Task: estimate the binary-encounter-Bethe (BEB) theory on Hartree-Fock orbitals with an ωB97M-V threshold result for gaseous Mo(OEt) (name: ethoxomolybdenum) (remark: not checked against measurements; Hartree-Fock's electronic state may differ from DFT's).
Answer: peak value of the total electron ionisation cross-section Q$_{ion}$ 12.6 Å² and electron energy at the peak of the ionisation cross section 74 eV

Q: What does binary-encounter-Bethe (BEB) theory on Hartree-Fock orbitals with an ωB97M-V threshold give for gaseous GaMe2(CH2tBu) (name: dimethyl(neopentyl)gallium) (remark: not checked against measurements)?
A: The peak value of the total electron ionisation cross-section Q$_{ion}$ is 22.3 Å² and the electron energy at the peak of the ionisation cross section is 74 eV.

Q: What does binary-encounter-Bethe (BEB) theory on Hartree-Fock orbitals with an ωB97M-V threshold give for gaseous CrO2(OH) (name: hydroxodioxochromium) (remark: not checked against measurements; its ionization threshold is unsure; Hartree-Fock's electronic state may differ from DFT's)?
A: The peak value of the total electron ionisation cross-section Q$_{ion}$ is 6.83 Å² and the electron energy at the peak of the ionisation cross section is 108 eV.

Q: What does binary-encounter-Bethe (BEB) theory on Hartree-Fock orbitals with an ωB97M-V threshold give for gaseous SbEt2 (name: diethylantimony) (remark: not checked against measurements)?
A: The peak value of the total electron ionisation cross-section Q$_{ion}$ is 16.1 Å² and the electron energy at the peak of the ionisation cross section is 66 eV.

Q: What does binary-encounter-Bethe (BEB) theory on Hartree-Fock orbitals with an ωB97M-V threshold give for gaseous Fe(NO)2 (name: dinitrosyliron) (remark: not checked against measurements; its ionization threshold is unsure; Hartree-Fock's electronic state may differ from DFT's; spin-contaminated)?
A: The peak value of the total electron ionisation cross-section Q$_{ion}$ is 8.33 Å² and the electron energy at the peak of the ionisation cross section is 101 eV.

Q: What does binary-encounter-Bethe (BEB) theory on Hartree-Fock orbitals with an ωB97M-V threshold give for gaseous CH2SH (name: sulfanylmethyl radical)?
A: The peak value of the total electron ionisation cross-section Q$_{ion}$ is 6.78 Å².

Task: estimate the binary-encounter-Bethe (BEB) theory on Hartree-Fock orbitals with an ωB97M-V threshold result for gaseous Fe(CO)3 (name: tricarbonyliron) (remark: not checked against measurements; Hartree-Fock's electronic state may differ from DFT's).
Answer: peak value of the total electron ionisation cross-section Q$_{ion}$ 10.5 Å² and electron energy at the peak of the ionisation cross section 100 eV

Q: What does binary-encounter-Bethe (BEB) theory on Hartree-Fock orbitals with an ωB97M-V threshold give for gaseous SiH2(NHtBu) (name: (tert-butylamido)dihydridosilicon) (remark: not checked against measurements)?
A: The peak value of the total electron ionisation cross-section Q$_{ion}$ is 16.7 Å² and the electron energy at the peak of the ionisation cross section is 72 eV.

Q: What does binary-encounter-Bethe (BEB) theory on Hartree-Fock orbitals with an ωB97M-V threshold give for gaseous B(O)Me (name: methyloxoboron) (remark: not checked against measurements)?
A: The peak value of the total electron ionisation cross-section Q$_{ion}$ is 5.67 Å² and the electron energy at the peak of the ionisation cross section is 84 eV.

Q: What does binary-encounter-Bethe (BEB) theory on Hartree-Fock orbitals with an ωB97M-V threshold give for gaseous Mo(NtBu) (name: (tert-butylimido)molybdenum) (remark: not checked against measurements; Hartree-Fock's electronic state may differ from DFT's; a ground state's spin is unsure)?
A: The peak value of the total electron ionisation cross-section Q$_{ion}$ is 17.2 Å² and the electron energy at the peak of the ionisation cross section is 70 eV.

Task: estimate the binary-encounter-Bethe (BEB) theory on Hartree-Fock orbitals with an ωB97M-V threshold result for gaseous BHMe (name: hydrido(methyl)boron) (remark: not checked against measurements).
Answer: peak value of the total electron ionisation cross-section Q$_{ion}$ 5.60 Å² and electron energy at the peak of the ionisation cross section 68 eV

Q: What does binary-encounter-Bethe (BEB) theory on Hartree-Fock orbitals with an ωB97M-V threshold give for gaseous TeHCl (name: chlorohydridotellurium) (remark: not checked against measurements)?
A: The peak value of the total electron ionisation cross-section Q$_{ion}$ is 8.67 Å² and the electron energy at the peak of the ionisation cross section is 59 eV.

Task: estimate the binary-encounter-Bethe (BEB) theory on Hartree-Fock orbitals with an ωB97M-V threshold result for gaseous SnClI2 (name: chlorodiiodotin) (remark: not checked against measurements).
Answer: peak value of the total electron ionisation cross-section Q$_{ion}$ 16.9 Å² and electron energy at the peak of the ionisation cross section 56 eV

Task: estimate the binary-encounter-Bethe (BEB) theory on Hartree-Fock orbitals with an ωB97M-V threshold result for gaseous TiCl(OH)2 (name: chlorodihydroxotitanium) (remark: not checked against measurements; Hartree-Fock's electronic state may differ from DFT's).
Answer: peak value of the total electron ionisation cross-section Q$_{ion}$ 9.91 Å² and electron energy at the peak of the ionisation cross section 84 eV

Q: What does binary-encounter-Bethe (BEB) theory on Hartree-Fock orbitals with an ωB97M-V threshold give for gaseous SiHF2I (name: difluoroiodosilane) (remark: not checked against measurements)?
A: The peak value of the total electron ionisation cross-section Q$_{ion}$ is 9.22 Å² and the electron energy at the peak of the ionisation cross section is 74 eV.

Task: estimate the binary-encounter-Bethe (BEB) theory on Hartree-Fock orbitals with an ωB97M-V threshold result for gaseous Zn(OH)(acac) (name: (acetylacetonato)(hydroxo)zinc) (remark: not checked against measurements).
Answer: peak value of the total electron ionisation cross-section Q$_{ion}$ 17.1 Å² and electron energy at the peak of the ionisation cross section 91 eV

Q: What does binary-encounter-Bethe (BEB) theory on Hartree-Fock orbitals with an ωB97M-V threshold give for gaseous NbF5 (name: niobium pentafluoride) (remark: not checked against measurements; Hartree-Fock's electronic state may differ from DFT's)?
A: The peak value of the total electron ionisation cross-section Q$_{ion}$ is 7.94 Å² and the electron energy at the peak of the ionisation cross section is 126 eV.

Q: What does binary-encounter-Bethe (BEB) theory on Hartree-Fock orbitals with an ωB97M-V threshold give for gaseous Ni(N2) (name: (dinitrogen)nickel) (remark: not checked against measurements; its ionization threshold is unsure; Hartree-Fock's electronic state may differ from DFT's)?
A: The peak value of the total electron ionisation cross-section Q$_{ion}$ is 5.96 Å² and the electron energy at the peak of the ionisation cross section is 100 eV.

Task: estimate the binary-encounter-Bethe (BEB) theory on Hartree-Fock orbitals with an ωB97M-V threshold result for gaseous Au(PF3) (name: (trifluorophosphine)gold) (remark: not checked against measurements; Hartree-Fock's electronic state may differ from DFT's).
Answer: peak value of the total electron ionisation cross-section Q$_{ion}$ 10.5 Å² and electron energy at the peak of the ionisation cross section 94 eV

Task: estimate the binary-encounter-Bethe (BEB) theory on Hartree-Fock orbitals with an ωB97M-V threshold result for gaseous Ga(dmae) (name: (2-dimethylaminoethoxo)gallium) (remark: not checked against measurements).
Answer: peak value of the total electron ionisation cross-section Q$_{ion}$ 16.7 Å² and electron energy at the peak of the ionisation cross section 80 eV

Task: estimate the binary-encounter-Bethe (BEB) theory on Hartree-Fock orbitals with an ωB97M-V threshold result for gaseous BH3(NH3) (name: amminetrihydridoboron) (remark: not checked against measurements).
Answer: peak value of the total electron ionisation cross-section Q$_{ion}$ 6.55 Å² and electron energy at the peak of the ionisation cross section 68 eV

Task: estimate the binary-encounter-Bethe (BEB) theory on Hartree-Fock orbitals with an ωB97M-V threshold result for gaseous Co(OMe)2 (name: dimethoxocobalt) (remark: not checked against measurements; Hartree-Fock's electronic state may differ from DFT's).
Answer: peak value of the total electron ionisation cross-section Q$_{ion}$ 11.6 Å² and electron energy at the peak of the ionisation cross section 90 eV

Task: estimate the binary-encounter-Bethe (BEB) theory on Hartree-Fock orbitals with an ωB97M-V threshold result for gaseous RhCp(C2Me2)(CO) (name: (2-butyne)(carbonyl)(cyclopentadienyl)rhodium) (remark: not checked against measurements; Hartree-Fock's electronic state may differ from DFT's).
Answer: peak value of the total electron ionisation cross-section Q$_{ion}$ 28.1 Å² and electron energy at the peak of the ionisation cross section 78 eV

Q: What does binary-encounter-Bethe (BEB) theory on Hartree-Fock orbitals with an ωB97M-V threshold give for gaseous ReO2(OMe) (name: methoxodioxorhenium) (remark: not checked against measurements; Hartree-Fock's electronic state may differ from DFT's)?
A: The peak value of the total electron ionisation cross-section Q$_{ion}$ is 10.6 Å² and the electron energy at the peak of the ionisation cross section is 91 eV.